HSE06 predicts that an O interstitial (O_i) in In7GaO12 (C2/c) (remark: further charges may be stable) has a (2+/0) defect level above the top of the valence band of 0.74 eV, a (2+/0) defect level below the bottom of the conduction band of 1.91 eV, a (0/2−) defect level above the top of the valence band of 2.47 eV and a (0/2−) defect level below the bottom of the conduction band of 0.19 eV. HSE06 gives a Si vacancy (VSi) in δ′-SrSiO3 (P2_1/c) (at (0.16, 0.09, 0.41) on a 4e lattice site) a (3−/4−) defect level above the top of the valence band of 4.00 eV and a (3−/4−) defect level below the bottom of the conduction band of 2.51 eV. r2SCAN+rVV10 with HSE06 band edges predicts that Sn on In's site in AgIn2PSe2 (I-4m2) has a (1+/0) defect level above the top of the valence band of 0.85 eV and a (1+/0) defect level below the bottom of the conduction band of 0.01 eV. r2SCAN with HSE06 band edges gives a Bi interstitial (Bi_i) in Bi25GaO39 (P1) (remark: further charges may be stable) a (3+/1+) defect level above the top of the valence band of 2.56 eV and a (3+/1+) defect level below the bottom of the conduction band of 0.86 eV.